Formula; Case; Theory; Remark; ¹⁷O NMR quadrupolar coupling parameter C_Q [MHz]
am-InGaZnO4; "O atom (bonded to 1 In, 1 Ga and 2 Zn; 2.69 Å from the defect) at an O vacancy holding one H (charge -1; as H on metal; the missing O was bonded to 1 In and 2 Ga; nearest metals Ga at 1.5 Å, Zn at 1.6 Å, Zn at 2.3 Å, Ga at 2.5 Å and Ga at 3.0 Å)"; HSE06 on r2SCAN geometries; "such values missed their lab check; a learned potential made the glass; metals trap two of the electrons, and in HSE06 such forms are almost never as stable as charge +1"; -2.41